DFT results

Q: What does DFT-HSE06 give for Ca2CdP2 [Cmc21]?
A: The net magnetic moment μ is 0.00 Bohr magnetons per atom.

Q: What does r2SCAN+U give for CoTiSb2O6 [I-42d]?
A: The net magnetic moment μ is 0.00 Bohr magnetons per atom.

Q: What does DFT-r2SCAN give for YAs2P3 [P21/m, No. 11]?
A: The net magnetic moment μ is 0.00 Bohr magnetons per atom.

Q: What does DFT-HSE06 give for Li3NbO4 [I-43m]?
A: The net magnetic moment μ is 0.00 Bohr magnetons per atom.

Task: estimate the DFT-HSE06 result for diopside (CaMgSi2O6) [C2/c, No. 15].
Answer: net magnetic moment μ 0.00 Bohr magnetons per atom

Task: estimate the DFT-PBE result for Li4TeCl2 [I41/a, No. 88].
Answer: net magnetic moment μ 0.00 Bohr magnetons per atom

Task: estimate the DFT-r2SCAN result for CaGeO3 perovskite [Pnma, No. 62].
Answer: net magnetic moment μ 0.00 Bohr magnetons per atom

Task: estimate the DFT-PBE result for omeiite (OsAs2) [Pnnm, No. 58].
Answer: net magnetic moment μ 0.00 Bohr magnetons per atom

Task: estimate the DFT-r2SCAN result for CuReO4 [C2/c, No. 15].
Answer: net magnetic moment μ 0.00 Bohr magnetons per atom

Q: What does DFT-PBE give for LiPbBO3 [P3]?
A: The net magnetic moment μ is 0.00 Bohr magnetons per atom.

Q: What does DFT-r2SCAN give for RuRh2PtAl4 [P4/mmm, No. 123]?
A: The net magnetic moment μ is 0.00 Bohr magnetons per atom.

Q: What does r2SCAN+U give for Li2MnF4 [Aea2, No. 41]?
A: The net magnetic moment μ is 0.00 Bohr magnetons per atom.

Task: estimate the DFT-PBE result for Nb5Rh2Pt [Pmm2, No. 25].
Answer: net magnetic moment μ 0.00 Bohr magnetons per atom

Task: estimate the r2SCAN+U result for Cr3WO5N [P1, No. 1].
Answer: net magnetic moment μ 0.00 Bohr magnetons per atom

Task: estimate the DFT-r2SCAN result for V3CrAl2C2 [P3m1, No. 156].
Answer: net magnetic moment μ 0.00 Bohr magnetons per atom

Q: What does optB86b-vdW give for Pt2Te3 [R-3m, No. 166]?
A: The net magnetic moment μ is 0.00 Bohr magnetons per atom.

Q: What does r2SCAN0 give for Cs2KTbCl6 [Fm-3m] (remark: 4f moments left out)?
A: The net magnetic moment μ is 0.00 Bohr magnetons per atom.

Task: estimate the vdW-DF3-opt2 result for BiGaO3 [Cm].
Answer: net magnetic moment μ 0.00 Bohr magnetons per atom

Q: What does DFT-r2SCAN give for ε-Co [P4132, No. 213]?
A: The net magnetic moment μ is 1.81 Bohr magnetons per atom.
Measurements on Co (close-packed) find a saturation moment per atom of 1.7 μB.

Task: estimate the DFT-r2SCAN result for CsTlHfF6 [P-3, No. 147].
Answer: net magnetic moment μ 0.00 Bohr magnetons per atom

Task: estimate the DFT-PBE result for Be4SiN4 [Pm, No. 6].
Answer: net magnetic moment μ 0.00 Bohr magnetons per atom

Q: What does DFT-r2SCAN give for LaPb2 [I41/amd, No. 141]?
A: The net magnetic moment μ is 0.00 Bohr magnetons per atom.

Task: estimate the DFT-r2SCAN result for RbMgZr2F11 [Cm].
Answer: net magnetic moment μ 0.00 Bohr magnetons per atom

Q: What does r2SCAN+U give for Ca2Mn2AsF5 [I4mm, No. 107]?
A: The net magnetic moment μ is 0.00 Bohr magnetons per atom.

Task: estimate the r2SCAN+U+rVV10 result for MnMoCl6 [R-3, No. 148].
Answer: net magnetic moment μ 0.38 Bohr magnetons per atom

Task: estimate the DFT-PBE result for AgBaTeF [P4/nmm, No. 129].
Answer: net magnetic moment μ 0.00 Bohr magnetons per atom

Task: estimate the DFT-r2SCAN result for SrCd2As2 [P-3m1, No. 164].
Answer: net magnetic moment μ 0.00 Bohr magnetons per atom

Task: estimate the DFT-PBE result for Lu2RhAuSb2 [I-42d, No. 122].
Answer: net magnetic moment μ 0.00 Bohr magnetons per atom

Q: What does DFT-r2SCAN give for RbK5O3 [P4/nmm, No. 129]?
A: The net magnetic moment μ is 0.00 Bohr magnetons per atom.

Q: What does DFT-r2SCAN give for NaBaCoC2 [P3m1, No. 156]?
A: The net magnetic moment μ is 0.00 Bohr magnetons per atom.

Q: What does DFT-PBE give for ScInF6 [P-31c, No. 163]?
A: The net magnetic moment μ is 0.00 Bohr magnetons per atom.

Task: estimate the r2SCAN+rVV10 result for Rb2Zn3TeS3 [Cc, No. 9].
Answer: net magnetic moment μ 0.00 Bohr magnetons per atom